Calculated properties

α-quartz SiO$_2$(0001) slab carrying 9.7 geminal silanols per nm², onto which 2.8 HCl per nm² were placed, one impact of a neutral 25 eV Ar atom, incident along the normal, on a line that passes 1.88 Å from Cl 2.1 Å above the top and 0.48 Å from H 0.6 Å above the top, slab at 0 K
functional: r²SCAN
remark: not checked against measurements; one trajectory, not a mean; too near zero to tell its sign
ΔE from the pre-impact slab and free projectile to the relaxed slab and everything that left it, at rest: 0.56 eV

fluorinated monoclinic HfO2(-111), with 18.3 F per nm², one impact of a neutral 25 eV F atom, incident along the normal, aimed at a point 0.1 Å from the highest Hf atom, on a line that passes 0.54 Å from F 1.8 Å above the top and 0.10 Å from Hf at the top, slab at 0 K
functional: r²SCAN+rVV10 on r²SCAN geometries
remark: not checked against measurements; one trajectory, not a mean
energy of the relaxed slab containing the F, plus the ejecta at rest, minus that of the untouched slab and the free projectile: 1.88 eV

F/Si(100) at a coverage of 13.5 atoms/nm² (starting from the clean p(2×2) buckled-dimer surface), one impact of a neutral 50 eV Ar atom, incident along the normal, on a line that passes 1.99 Å from F 0.9 Å above the top and 1.23 Å from F 0.2 Å below the top, slab at 0 K
functional: RPBE on r²SCAN geometries
remark: not checked against measurements; a longer run might end differently; one trajectory, not a mean
energy of the relaxed slab containing the Ar, plus the ejecta at rest, minus that of the untouched slab and the free projectile: 4.78 eV

reconstructed bare β-Si$_3$N$_4$(0001), one impact of a neutral 50 eV Ar atom, θ = 55°, impact parameters 0.82 Å to N at 0.5 Å below the top and 1.53 Å to Si at 1.9 Å below the top, T = 0 K
functional: RPBE on r²SCAN geometries
remark: not checked against measurements; one trajectory, not a mean
ΔE from the pre-impact slab and free projectile to the relaxed slab and everything that left it, at rest: 5.00 eV